1. C12H21NO [P-1]: r²SCAN+rVV10 shifted to the HSE06 gap onset of direct absorption at 1 per μm 7.02 eV, theoretical onset above band gap 0.19 eV, onset of direct absorption at 10 per μm 8.15 eV, direct absorption at 589 nm 0.00 per μm, efficiency of an ideal solar cell 0.5 μm thick by direct absorption 0.0 %
2. ScSnF5 [Immm]: r²SCAN shifted to the HSE06 gap onset of direct absorption at 1 per μm 5.13 eV, theoretical onset above band gap 0.89 eV, onset of direct absorption at 10 per μm 5.49 eV, direct absorption at 589 nm 0.00 per μm, efficiency of an ideal solar cell 0.5 μm thick by direct absorption 0.0 %
3. BaMn2O14Si4Sr2 [No. 5]: r²SCAN+U shifted to the HSE06 gap onset of direct absorption at 1 per μm 3.63 eV, theoretical onset above band gap 0.07 eV, onset of direct absorption at 10 per μm 4.31 eV, direct absorption at 589 nm 0.00 per μm, efficiency of an ideal solar cell 0.5 μm thick by direct absorption 0.4 %
4. C6H16Br4N2Pb [No. 14]: r²SCAN+rVV10 shifted to the HSE06 gap onset of direct absorption at 1 per μm 3.31 eV, theoretical onset above band gap 0.00 eV, onset of direct absorption at 10 per μm 4.12 eV, direct absorption at 589 nm 0.00 per μm, efficiency of an ideal solar cell 0.5 μm thick by direct absorption 2.1 %